Crystal; Symmetry; Case; Method; Remark; Electronic DOS in a window of about ±0.4 eV centered on the Fermi energy [states/eV per atom]
TaNb7N5; Amm2; neutral Nb vacancy (site 1 of 4), 26-atom cell; DFT (PBEsol); -; 0.525
BBr3Cl2Sc4; P-1, no. 2; Br-site I (I_Br) (site 1 of 2), site fraction 1/9; OFR2; -; 0.395
FeSc2SiSn; C2/m, no. 12; neutral Si self-interstitial (Si_i), 30-atom host supercell; SG4; -; 0.667
Mg4Ag3; R-3; neutral Ag vacancy, 28-atom cell; HSE12s; doubtful; 0.299
IrTi2; I4/mmm, no. 139; neutral Ir-on-Ti antisite defect (Ir_Ti), 27-atom host supercell; DFT-LDA; -; 0.673
CHf2Se; P63/mmc, no. 194; -; HSE06 hybrid DFT; -; 0.176
Al4LaSc; C2/m, no. 12; -; r2SCAN meta-GGA; -; 0.539
LaN2Rh2Sr; P-4m2, no. 115; neutral N-site vacancy (V_N), 24-atom host supercell; r2SCAN+D3(BJ)-ATM+SOC; -; 0.565